DFT results

With r2SCAN, we obtain for NaPuO3 in #62 a calculated smallest direct band-gap energy E_g,dir of 0.63 eV and a calculated SOC-corrected band gap of 0.64 eV. Calculations on Ca4GaSb in #62 with r2SCAN yield an electron effective mass along b of 0.13 m₀, an electron effective mass along [001] of 0.54 m₀ and an electron effective mass along a of 0.70 m₀. With r2SCAN, we obtain for La6Sn2CN in Fm-3m a single-crystal elastic constant C11 of 140 GPa, a single-crystal elastic constant C12 of 36.0 GPa and a single-crystal elastic constant C44 of 39.6 GPa. With r2SCAN+rVV10, we obtain for La6CuTe5 in C2/m a single-crystal elastic constant C46 of 16.6 GPa. With r2SCAN, we obtain for V6CuAl5 in #71 an occupation n_3d per V atom of 4.0, a band center ε_3d − E_F of occupied V states of -1.77 eV, an occupation n_3d per Cu atom of 9.7, a band center ε_3d − E_F of occupied Cu states of -3.66 eV, an occupation n_3p per Al atom of 2.5 and a band center ε_3p − E_F of occupied Al states of -3.58 eV. With r2SCAN, we obtain for Rb2YOsO6 in Fm-3m an average volume of rubidium atoms by Bader partitioning of 20.7 Å³, an average volume of yttrium atoms by Bader partitioning of 12.5 Å³, an average volume of osmium atoms by Bader partitioning of 9.3 Å³ and an average volume of oxygen atoms by Bader partitioning of 13.4 Å³. With r2SCAN, we obtain for Ag3SeF8 in C222 a plasma energy ħω_p of 0.45 eV, a r.m.s. Fermi speed of 0.48 ×10⁵ m/s, a product of electrical resistivity ρ and carrier mean free path λ of 175 ×10⁻¹⁶ Ω m², a minimum unscreened plasma frequency of 0.14 eV, a Drude plasma energy (maximum over directions) of 0.72 eV and a resistivity scaling figure of merit ρλ for the best axis of 75.4 ×10⁻¹⁶ Ω m². With r2SCAN, we obtain for Na2Pt3Ga in R-3m a plasma energy ħω_p of 4.96 eV, a r.m.s. Fermi speed of 6.95 ×10⁵ m/s, a product of electrical resistivity ρ and carrier mean free path λ of 14.5 ×10⁻¹⁶ Ω m², a minimum unscreened plasma frequency of 4.52 eV, a Drude plasma energy (maximum over directions) of 5.74 eV and a resistivity scaling figure of merit ρλ for the best axis of 10.9 ×10⁻¹⁶ Ω m². With r2SCAN+rVV10 shifted to the HSE06 gap, we obtain for ZnIBr2 in #1 a refractive index extrapolated to infinite wavelength of 2.09, an ε_inf of 4.39, a 589 nm refractive index of 2.22, a zero-frequency electronic birefringence Δn(0) of 0.644, a refractive-index anisotropy at 589 nm of 0.850 and an absorption threshold for vertical transitions at α = 1 μm⁻¹ of 3.22 eV. With r2SCAN, we obtain for Mn3Co2RhAs3 in Amm2 a Co–As nearest-neighbor distance of 2.32 Å, a Rh–As nearest-neighbor distance of 2.45 Å and a Mn–As nearest-neighbor distance of 2.48 Å. With r2SCAN+rVV10, we obtain for Na2GeAs2 in #72 an electron effective mass of 0.62 m₀. With r2SCAN+rVV10, we obtain for RbNbH2Cl8 in #2 an average volume of rubidium atoms by Bader partitioning of 28.9 Å³, an average volume of niobium atoms by Bader partitioning of 10.7 Å³, an average volume of hydrogen atoms by Bader partitioning of 3.7 Å³ and an average volume of chlorine atoms by Bader partitioning of 31.5 Å³.